Q: What does PBEsol give for O-site F (FO) in ThO2 (Fm-3m) (1 in 16)?
A: The net spin moment of the cell is 1 μB and the largest spin moment on one atom is 0.041 μB.